First-principles data

KICl2 [Pnma] by r²SCAN+rVV10 → magnetization M 0.00 μ_B/atom
tetragonal Ta3Nb3V2Ir8Ge8(110) surface [P-4] by r²SCAN (remark: may be polar) → γ_surf 2.49 J m-2
trigonal CuScTe2 (copper scandium telluride) [P3m1], temperature: 300 by Boltzmann equation in r²SCAN → average lattice thermal conductivity at room temperature from the Boltzmann transport equation with r2SCAN 3.67 W/(m K), minimum over directions of the lattice thermal conductivity κl at room temperature from r2SCAN Boltzmann transport 3.08 W/(m K), r2SCAN Boltzmann-transport lattice thermal conductivity anisotropy (highest/lowest direction) at room temperature 1.29, average frequency-normalised phonon linewidth at room temperature (Boltzmann transport, r2SCAN) 2.76 %, fraction of the phonon thermal conductivity carried by interband tunneling at room temperature (r2SCAN BTE) 2.72 %
rhombohedral Mo2O3 (molybdenum oxide) [R-3c], (01-12) surface by r²SCAN+U → γ_surf 1.54 J m-2
orthorhombic DyPtAl intermetallic [Pnma] by r²SCAN → phonon-limited resistivity at room temperature along the most conductive direction (r2SCAN) 27.65 μΩ·cm
monoclinic Sc2Si2O7 [P2_1/c] by r²SCAN → static dielectric constant κ 10.4
tetragonal Zr4O5N2 [I4cm] by r²SCAN → lattice thermal conductivity along the a axis at room temperature from the Boltzmann transport equation with r2SCAN 6.53 W/(m K), b-axis κl at room temperature obtained by solving the BTE with the r²SCAN functional 6.53 W/(m K), lattice contribution to the c-axis thermal conductivity at room temperature from Boltzmann transport theory at the r2SCAN level 6.96 W/(m K), mean free path above which phonons carry half of the heat at room temperature (Boltzmann transport, r²SCAN) 80.0 nm, κL (avg., isotopically pure, 300 K, r2SCAN-BTE) 6.70 W/(m K), proportion of heat-carrying phonon scattering due to four-phonon interactions in an r2SCAN BTE calculation at room temperature 5.2 %
monoclinic BeB2O4 [Pc] by r²SCAN → G 167 GPa, modulus of elasticity in tension 396 GPa
trigonal Co4Rh2O9 (cobalt rhodium oxide) [P-3c1] by r²SCAN → formation enthalpy -1.15 eV/atom
hexagonal HoV6Sn6 intermetallic [P6/mmm] by r²SCAN → mass per unit volume 8.23 g/cm^3, signed distance to the hull of all other phases (positive above) 2 meV per atom, N(EF) 0.30 per eV per atom
rhombohedral Sr4PbTe5 (strontium lead telluride) [R-3m] by r²SCAN+rVV10 → volume 36.5 A^3/atom
cubic V3O4 (vanadium oxide) [I-43m] by r²SCAN → magnetization M 0.00 μ_B/atom
monoclinic RbPrSe4 (rubidium praseodymium selenide) [C2] by r²SCAN+rVV10 → formation enthalpy -1.34 eV/atom
In2VTe4 [P-3m1] by Boltzmann equation in r²SCAN+rVV10 → fraction of the phonon thermal conductivity carried by interband tunneling at room temperature (r2SCAN BTE) 1.00 %, average frequency-normalised phonon linewidth at room temperature (Boltzmann transport, r2SCAN) 1.10 %
In4Ta4MoSe10 [Amm2] by rev-vdW-DF2 → mass per unit volume 7.91 g/cm^3, signed distance to the hull of all other phases (positive above) 6 meV per atom, N(EF) 0.19 per eV per atom
tetragonal Ir4Ga3Al intermetallic [P4/mmm], (110) surface by r²SCAN → WF 5.06 eV